{"compound": "alpha-Al2O3", "system": "V_Al, charge +2, spin 3/2, about C1 symmetry, nucleus: Al with 6 O at 1.82 to 1.99 Å, 1.94 Å from the atom with the most spin", "method": "DD-PBE0 on HSE06 geometries", "remark": "a lower, rearranged state exists; the state is in doubt; the isotropic part lacks core polarization", "²⁷Al isotropic hyperfine coupling constant [MHz]": -8.06, "axial hyperfine coupling constant b of ²⁷Al with A∥ = a + 2b [MHz]": 0.47}